Computed values

Within BEEF-vdW on rev-vdW-DF2 geometries, an ordered monolayer of the alkene C20H40 (Ge-H* + R-CH=CH2 → Ge-CH2CH2R*, R = octadecyl) on (111) face of Ge with one Ge–H bond per top-layer atom (4.81 molecules/nm², 2 per cell) (remark: not checked against measurements) is found to have a ΔE_rxn per molecule (vs uncoated surface + gas, negative if favourable) of -2.24 eV.

the transition state of the gas-phase protolysis CrO2Cl2 + (CH3)3CNH2 → CrO2((CH3)3CNH)Cl + HCl (singlet path) was studied in ωB97X-D3(BJ), where its imaginary-mode wavenumber (magnitude) equals 426 cm-1 and its Hirshfeld charge of the first reactant fragment equals -0.26 e.

An O atom (bonded to 2 Ga and 1 Zn; 3.66 Å from the defect) at interstitial H (charge +1; as a hydroxyl; nearest metals Ga at 2.4 Å, Ga at 2.5 Å, Zn at 2.8 Å, Zn at 2.8 Å and Ga at 3.0 Å) in amorphous Ga-Zn-O with Ga:Zn = 1:1 was studied in HSE06 on r2SCAN geometries (remark: such values missed their lab check; a learned potential made the glass), where its C_Q (e²qQ/h) of ¹⁷O equals 5.78 MHz.

An In-on-Hf substitution (In(Hf)) in o-hafnium oxide in Pca2_1 (charge +1, spin 1, about C1 symmetry, nucleus: Hf with 7 O at 2.04 to 2.21 Å, 2.18 Å from the atom with the most spin) was studied in r2SCAN on HSE06 geometries (remark: a lower, rearranged state exists; the electron may be partly the host's own; the isotropic part lacks core polarization), where its ¹⁷⁷Hf Fermi contact hyperfine interaction equals -9.30 MHz and its dipolar ¹⁷⁷Hf hyperfine coupling constant T (A∥ = a_iso + 2T) equals -0.28 MHz.

An In atom (bonded to 5 O; 3.86 Å from the defect) at an O vacancy (charge 0; the missing O was bonded to 2 In and 2 Ga; nearest metals Ga at 1.5 Å, Ga at 1.7 Å, In at 2.5 Å, In at 2.7 Å and In at 3.6 Å) in amorphous In-Ga-O with In:Ga = 3:1 was studied in HSE06 on r2SCAN geometries (remark: such values missed their lab check, which had only other elements; a learned potential made the glass), where its C_Q (e²qQ/h) of ¹¹⁵In equals 246 MHz.

Within DD-PBE0 on HSE06 geometries, the N–Cu complex (N(O)–Cu(i)) in corundum (alumina) (charge +3, spin 3/2, about C1 symmetry, nucleus: N with 1 Cu at 1.93 Å and 4 Al at 1.96 to 2.27 Å, part of the defect and with the most spin) (remark: the sign means little, as η is near 1) is found to have a ¹⁴N nuclear quadrupole coupling constant of -4.57 MHz.

A Rh-on-C substitution (Rh(C)) in silicon carbodiimide nitride (Si2CN4) in Aea2 was studied in DD-RSH-CAM, where its ZPL position for hole capture by a center of charge -1 equals 4.22 eV, its reorganisation energy λ for hole capture by a centre of charge -1 equals 1.55 eV, its mean phonon energy of the q → q + 1 hole-capture transition with q = -1 equals 70 meV, its lower bound on the Huang–Rhys factor S for hole capture in charge state -1 equals 22.1, its classical barrier for nonradiative hole capture in charge state -1 equals 1.16 eV and its PL peak position for radiative hole capture by the -1 charge state equals 2.68 eV.

Within harmonic transition-state theory on r2SCAN+rVV10//rev-vdW-DF2, the reaction HF* → F* + H* on Si-terminated MnP-type RhSi(011) (axes b < a < c) precovered with 10.1 F per nm² (1.58 nm² surface supercell) (remark: the same calculation in rev-vdW-DF2 missed its lab check on clean surfaces' barriers; the surface itself rearranges; the layer rearranges into a lower form than its reference; the layer has a lower arrangement that the search missed; counts from the reactant's rearranged layer; the top may be too high, as its layer is in a higher form than the reactant's; may include a further rebuilding of the surface) is found to have a log10 of the forward rate coefficient in s⁻¹ at 200 °C of 8.7, a log10 of the forward rate coefficient in s⁻¹ at 300 °C of 9.4 and a log10 of the forward rate coefficient in s⁻¹ at 400 °C of 9.8.

Within harmonic transition-state theory on RPBE//rev-vdW-DF2, Mo(C6H6)2* dissociation into Mo(C6H6)* and C6H6* on Mo(111) (remark: the path may rise further; only an estimate, as no saddle converged) is found to have a log10 k_b (s⁻¹ per site, unit coverages) at 300 °C of -32.2 and a log10 of the reactive sticking coefficient at 300 °C of -18.9.

a near-interface V_O–F defect in the m-HfO2(001)/a-SiO2 stack (0.6 angstroms inside the SiO2 (amorphous) from interface 1) was studied in DFT-r2SCAN (remark: one site in one model; includes a wider rearrangement of the stack; its depth differs with its charge; the same calculation in HSE06 missed its lab check), where its defect level (+1/-1) measured from the valence band edge of monoclinic HfO2 equals 4.25 eV.

Within r2SCAN ΔSCF, an O atom (neighbours Ga at 1.95 Å (which has 5 O), Ga at 2.01 Å (6 O), In at 2.07 Å (5 O), Ga at 2.26 Å (4 O); 2.57 Å from the defect) at interstitial H (charge -1; as H on metal; nearest metals Ga at 1.6 Å, In at 2.1 Å, Ga at 3.0 Å, Ga at 3.0 Å and Ga at 3.3 Å) in amorphous In-Ga-O with In:Ga = 1:5 (remark: not checked against measurements; a learned potential made the glass; usually not the lowest form at this charge; without the cell's charged background, about 0.2 eV higher per unit of positive charge) is found to have an O 1s chemical shift in binding energy, referenced to the average of all O sites in the defect-free film of -0.88 eV.

Within optB88-vdW on rev-vdW-DF2 geometries, an ordered monolayer of the phosphonic acid C4H11O3P (R-PO(OH)2 → RPO3H* + ½ H2, R = butyl) on clean aluminum (111) surface (4.84 molecules/nm², 1 per cell) (remark: not checked against measurements; noisy by about 0.05 eV) is found to have a WF of the uncoated surface of 4.26 eV.

Si–Si bond scission by HF2⁻ in water for the silicon model cluster SiH(SiH3)2–SiH3 (2 additional explicit H₂O, etchant at 1 mol L⁻¹, associative reaction path) was studied in ωB97M-V/SMD//B3LYP-D4 (remark: this method missed its lab check; the change with temperature is unreliable), where its Δ‡G at 80 °C (greatest increase from the reactants or any preceding local minimum) equals 110.5 kJ/mol and its log10 of the reaction rate per bond in 1/s from the Eyring equation at 80 °C with 1 M etchant equals -3.5.

Within HISS, an O dangling bond (backed by two Hf) near the interface of amorphous HfO2 on monolayer MoS2 (1.2 Å into the amorphous HfO2 from interface 1, total charge 0, reaction: O-H + H′2 → O-H′ + HH′) (remark: one path at one site in one model; not checked against measurements) is found to have an initial-state energy relative to the isolated neutral passivated site and gas-phase H2 of 0.13 eV, an energy at the top of the reaction barrier, taking the isolated uncharged passivated site plus H2 in vacuum as zero of 1.55 eV and an energy of the final configuration relative to an isolated uncharged passivated centre and one H2 molecule in vacuum of 0.13 eV.

A C atom (bonded to H and 2 C; one of 3 alike) of intact adsorbed pyridine on fluorinated anatase TiO2(101), with 5.2 terminal F and 5.2 bridging F per nm² (coverage 0.86 per nm²) was studied in r2SCAN on r2SCAN+rVV10 geometries, where its Bader charge on C in the ground state equals 0.12 e, its q_Bader(C) with the core hole (hole charge included) equals -1.21 e, its Bader electrons gained by the adsorbate upon core-hole creation (overestimates the charge transfer) equals 0.14 and its full span of initial-state C 1s XPS shifts within the set of like atoms (highest − lowest) equals 0.33 eV.

Within r2SCAN on HSE06 geometries, the Fe–N complex (Fe(Ga)–N(O)) in beta-gallium oxide (charge +1, spin 5/2, on the Ga site with 6 O at a mean 2.00 Å and the O site with 3 Ga at a mean 1.87 Å, about Cs symmetry, nucleus: Ga with 4 O at 1.83 to 1.86 Å, 3.34 Å from the atom with the most spin, mean of 2 alike) (remark: the isotropic part lacks core polarization; in a test radical the isotropic part was over 25% off the all-electron value) is found to have an isotropic hf interaction constant a of ⁶⁹Ga of 8.02 MHz and an anisotropic part (A∥ − a_iso)/2 of the ⁶⁹Ga hyperfine interaction of 0.85 MHz.

the reactant-side complex (gas-phase protolysis, TaBr3F2 + HF → TaBr2F3 + HBr) (spin singlet) was studied in ωB97X-D3(BJ), where its distance between the H and Br atoms that become bonded in the reaction equals 2.40 Å and its MBO of the H–Br bond that forms in the reaction equals 0.07.

CHNH2 adsorbed on the Al-terminated NiAl(100) surface was studied in rev-vdW-DF2, where its net adsorbate charge (Bader partitioning of the electron density) equals -1.50 e, its ΔΦ_ads at an area of 1.0 nm² per adsorbate equals -0.53 eV and its maximum harmonic vibrational wavenumber of the adsorbate equals 3315 cm-1.

Within ωB97M-V/C-PCM//B3LYP-D4, the combined attack of H3PO4 and H3O⁺ on a Si(OH)2F-OSi(OH)3 cluster representing SiO2 with Si–O bond rupture in aqueous medium (microsolvated by 3 additional H2O, c(preassociated etchant) = 1 mol/L, associative path) (remark: this method missed its lab check) is found to have a Δ‡G at 25 °C (greatest increase from the reactants or any preceding local minimum) of 74.7 kJ/mol and a log10 of the pseudo-first-order Eyring rate constant per bond in s⁻¹ at 25 °C and 1 mol/L preassociated etchant of -0.3.

The band of the umbrella of CH3 bonded to N (mixed with the antisymmetric deformation of CH3 bonded to Si; 2 modes per cell) at the reacting site after the step SiMe3(NMe2) → SiMe3* + NMe2* on uncovered MgO(100) (1.4 nm² supercell) was studied in rev-vdW-DF2 (remark: such values missed their lab check in r2SCAN+rVV10; the product may have lower forms), where its mean harmonic wavenumber weighted by IR intensity equals 1385 cm-1.

the sublimation Os2(C5H4Me)2(CO)4(s) → Os2(C5H4Me)2(CO)4(g) (molecular crystal, space group P21/c, 2 formula units per primitive cell, hypothetical packing copied from the Ru analogue) was studied in rev-vdW-DF2 (remark: this method missed its lab check on differences between like compounds), where its vibrational zero-point energy of the vapour relative to the solid equals -3.2 kJ/mol.

the reaction Si3H8* → SiH3SiH2* + SiH3* on Si-terminated NiSi2(111) precovered with 1.7 PF3 per nm² (1.15 nm² cell) was studied in harmonic transition-state theory on RPBE//rev-vdW-DF2 (remark: an adsorbed state may be short-lived; only an estimate, as no saddle converged), where its log10 k_b (s⁻¹ per site, unit coverages) at 300 °C equals -7.0.

Interstitial Br (Br(i)) diffusion in ditantalum nitride (Ta2N) in P-31m was studied in PBEsol on rescaled r2SCAN geometries (remark: not checked against measurements; the lowest interstitial has a host atom off its site, which may take a high barrier to reach; in the undisturbed crystal it would dissolve less, bind to vacancies more strongly and perhaps move faster; the small cell strains the interstitial, raising its energy; the small cell strains the saddle, raising its energy; reaching this path from the most stable site may cost more), where its 3D migration energy barrier E_m without zero-point correction equals 2.39 eV and its energy barrier to diffusion in 3D with zero-point vibrational energy from r2SCAN equals 2.39 eV.

the F_O defect in a-In-Ga-Zn-O with a cation ratio of In:Ga:Zn = 2:1:1 (on a fourfold-coordinated O site with Zn (1.91, 1.95 Å) and In (2.18, 2.28 Å) neighbors in the defect-free host) was studied in DFT-HSE06 (remark: a learned potential made the glass; not checked against measurements; one site in one model), where its Fermi level, counted upwards from the conduction band minimum, at which the ion takes two electrons and parts into a neutral O vacancy and a distant ion (charge +1) equals 0.83 eV.